Formula; Space group; System; Theory; Semi-local DFT ionization potential (IP) [eV]; Electron affinity (semilocal DFT) [eV]
half-Heusler ScPtSb; F-43m; (100) surface, atoms: as cut; r2SCAN+rVV10; 4.17; 3.42
Na2BaBi3TcO13; P-3; (0001) surface; r2SCAN+rVV10; 9.31; 7.54
zinc-blende AlP; F-43m; (110) surface, atoms: as cut; r2SCAN+rVV10; 5.34; 3.47
MnGeO₄; I4₁md, tetragonal; (100) surface; r2SCAN+rVV10; 8.07; 6.67